DFT-r2SCAN gives the C-P pair (C_P–P_In) in ZB InP (charge -1, atom: P with 1 C at 1.73 Å, part of the defect) a ground-state Bader charge of P of 0.88 e and a Bader charge difference Δq of P (defective minus pristine crystal) of 1.70 e.